Calculated properties

compound, symmetry, case, functional, remark, result
MgHfIrIn, #216, -, PBEsol, -, density of states within about 0.2 eV of the Fermi energy 0.431 states/eV per atom; mean magnitude of the group velocity on the Fermi surface 3.957 10⁵ m/s; arithmetic mean of the Voigt and Reuss shear moduli 34.01 GPa; Young's modulus (Voigt–Reuss–Hill average) 94.14 GPa; C11 151.7 GPa; C12 126.8 GPa
SnPbGe2, #26, -1.6% (001) biaxial strain, AM05+SOC, -, density of states within about 0.2 eV of the Fermi energy 0.100 states/eV per atom
Sr2ZnSi, #38, -, HSE06, -, density of states within about 0.2 eV of the Fermi energy 0.444 states/eV per atom; mean magnitude of the group velocity on the Fermi surface 2.988 10⁵ m/s; arithmetic mean of the Voigt and Reuss shear moduli 23.14 GPa; Young's modulus (Voigt–Reuss–Hill average) 56.22 GPa; Poisson's ratio (Voigt–Reuss–Hill average) 0.215; longitudinal wave speed cL in a polycrystal 4.155 km/s
B2 PdAl, -, -, LDA, -, density of states within about 0.2 eV of the Fermi energy 0.316 states/eV per atom; mean magnitude of the group velocity on the Fermi surface 10.50 10⁵ m/s
WTaMo4, #65, -, r2SCAN+SOC, -, density of states within about 0.2 eV of the Fermi energy 0.449 states/eV per atom
TiTa2VC2, #6, -, rev-vdW-DF2, -, density of states within about 0.2 eV of the Fermi energy 0.422 states/eV per atom
Zr2WSi2, #127, -, vdW-DF-cx, -, density of states within about 0.2 eV of the Fermi energy 0.337 states/eV per atom
Ba3LaO4, C2/m, -1.5% biaxial strain in the (001) plane, HISS, -, density of states within about 0.2 eV of the Fermi energy 0.208 states/eV per atom; strain-induced change in total energy 4.765 meV per atom; half-trace of the in-plane stress tensor (compression negative) -2.690 GPa
La2Cu, #140, -, MS0, -, density of states within about 0.2 eV of the Fermi energy 1.133 states/eV per atom
TiIrGe, #187, "ε_[0001] = -0.75%, uniaxial", HSE06, -, density of states within about 0.2 eV of the Fermi energy 0.470 states/eV per atom; mean magnitude of the group velocity on the Fermi surface 5.955 10⁵ m/s; strain-induced change in total energy 0.637 meV per atom; uniaxial tensile stress (negative in compression) -2.477 GPa
Ca4GeAs, #123, same cell size and shape as Ca4SnAs, HSE06, -, density of states within about 0.2 eV of the Fermi energy 0.396 states/eV per atom
Ba2N2Te, C2/m, -, r2SCAN+D3(BJ)-ATM, -, density of states within about 0.2 eV of the Fermi energy 0.468 states/eV per atom
Zn2ScPd2, #12, -, HSE06, -, density of states within about 0.2 eV of the Fermi energy 0.290 states/eV per atom
TiNiCuIn, #216, -, LAK, -, density of states within about 0.2 eV of the Fermi energy 0.491 states/eV per atom; mean magnitude of the group velocity on the Fermi surface 3.275 10⁵ m/s
FeNiF6, #148, -, r2SCAN, "doubtful: the run may have ended in a false, metastable or unconverged electronic or spin state", density of states within about 0.2 eV of the Fermi energy 0.492 states/eV per atom; electron spin polarization in an energy window around EF 100 %; maximum spin magnetic moment on a single atom 3.805 μ_B
WRh, #129, -, HSE06, -, density of states within about 0.2 eV of the Fermi energy 0.616 states/eV per atom; arithmetic mean of the Voigt and Reuss shear moduli 98.53 GPa; Young's modulus (Voigt–Reuss–Hill average) 267.1 GPa; C11 400.2 GPa; C12 325.2 GPa; C13 254.5 GPa
ZnTiTa, #129, -, PBEsol, -, density of states within about 0.2 eV of the Fermi energy 0.748 states/eV per atom; arithmetic mean of the Voigt and Reuss shear moduli 52.97 GPa; Young's modulus (Voigt–Reuss–Hill average) 140.5 GPa; C11 188.6 GPa; C12 119.2 GPa; C13 104.0 GPa
anti-CdI2-type Ti2O, -, -, GFN1-xTB (tight binding), -, density of states within about 0.2 eV of the Fermi energy 2.292 states/eV per atom; mean magnitude of the group velocity on the Fermi surface 0.798 10⁵ m/s
ScRuGa5, #123, -, WC, -, density of states within about 0.2 eV of the Fermi energy 0.351 states/eV per atom
CaCu2Zn2, #139, -, HSE12, -, density of states within about 0.2 eV of the Fermi energy 0.322 states/eV per atom
CaYCu2Ge2, #164, -, HSEsol, -, density of states within about 0.2 eV of the Fermi energy 0.382 states/eV per atom; arithmetic mean of the Voigt and Reuss shear moduli 50.10 GPa; Young's modulus (Voigt–Reuss–Hill average) 122.8 GPa; C11 180.6 GPa; C12 33.92 GPa; C13 50.78 GPa
CuAu2NiIn, #156, same cell size and shape as CuAu2AgIn, rev-vdW-DF2, -, density of states within about 0.2 eV of the Fermi energy 0.608 states/eV per atom
Sc2ZnAl, #123, +3% (110) biaxial strain, WC, -, density of states within about 0.2 eV of the Fermi energy 0.692 states/eV per atom; mean magnitude of the group velocity on the Fermi surface 3.350 10⁵ m/s
ScWO4, #65, -, PBEsol, -, density of states within about 0.2 eV of the Fermi energy 0.340 states/eV per atom; arithmetic mean of the Voigt and Reuss shear moduli 87.91 GPa; Young's modulus (Voigt–Reuss–Hill average) 232.0 GPa; Poisson's ratio (Voigt–Reuss–Hill average) 0.320; longitudinal wave speed cL in a polycrystal 6.879 km/s; polycrystalline transverse sound velocity 3.542 km/s